Calculated properties

Within r²SCAN, tetragonal Bi2InPd5 (I4/mmm, #139) is found to have a ρλ along the worst axis of 16.9 ×10⁻¹⁶ Ω m².
monoclinic Co2Zr2Si (C2/c, #15) was studied in r²SCAN, where its ρλ along the worst axis equals 23.1 ×10⁻¹⁶ Ω m².
monoclinic MgLa4Ge2 (Cc, #9) was studied in r²SCAN, where its ρλ along the worst axis equals 76.6 ×10⁻¹⁶ Ω m².
Within r²SCAN, TaZnGa2 (P4/mmm) is found to have a ρλ along the worst axis of 9.01 ×10⁻¹⁶ Ω m².
tetragonal Au4Cu15Ge (P4/mmm, #123) was studied in r²SCAN, where its ρλ along the worst axis equals 11.0 ×10⁻¹⁶ Ω m².
Within r²SCAN, tetragonal Rh4ScGe6 (I-42m, #121) is found to have a ρλ along the worst axis of 33.5 ×10⁻¹⁶ Ω m².
monoclinic SnTe5 (P2/m, #10) was studied in r²SCAN+rVV10, where its ρλ along the worst axis equals 27.4 ×10⁻¹⁶ Ω m².
Within r²SCAN, orthorhombic Ga2Mg3 (Immm, #71) is found to have a ρλ along the worst axis of 16.1 ×10⁻¹⁶ Ω m².
Within r²SCAN, tetragonal CuIrCaGe2 (I-4m2, #119) is found to have a ρλ along the worst axis of 14.9 ×10⁻¹⁶ Ω m².
orthorhombic Ru4TiHf3 (Pmmm, #47) was studied in r²SCAN, where its ρλ along the worst axis equals 21.2 ×10⁻¹⁶ Ω m².
Within r²SCAN, rhombohedral Ni6Nb2Ta5 (R-3m, #166) is found to have a ρλ along the worst axis of 15.6 ×10⁻¹⁶ Ω m².
rhombohedral Hf4C2Bi (R-3m, #166) was studied in r²SCAN, where its ρλ along the worst axis equals 27.5 ×10⁻¹⁶ Ω m².